DFT results

With B2GP-PLYP-D3(BJ)//ωB97X-D3(BJ), we obtain for the gas-phase dissociative ionization e⁻ + SiMe2(OH) → SiMe(OH)⁺ + CH3 + 2 e⁻ (remark: not checked against measurements) a thermochemical threshold energy at 0 K of 10.28 eV.
Calculations on the gas-phase dissociative ionization e⁻ + SiCl2(SMe) → SiCl(SMe)⁺ + Cl + 2 e⁻ with B2GP-PLYP-D3(BJ)//ωB97X-D3(BJ) (remark: not checked against measurements) yield a thermochemical threshold energy at 0 K of 11.49 eV.
With CCSD(T)//ωB97X-D3(BJ), we obtain for the gas-phase dissociative electron attachment e⁻ + CF3NO → CF3N + O⁻ (parent molecule: trifluoronitrosomethane) (remark: not checked against measurements) a thermochemical threshold energy at 0 K of 3.62 eV.
Calculations on the Cl⁻ + GeCl(OH)⁺ ion-pair channel of gas-phase GeCl<sub>2</sub>(OH) under electron impact with PBE0-D3(BJ)//ωB97X-D3(BJ) (remark: not checked against measurements) yield a thermochemical threshold energy at 0 K of 8.29 eV.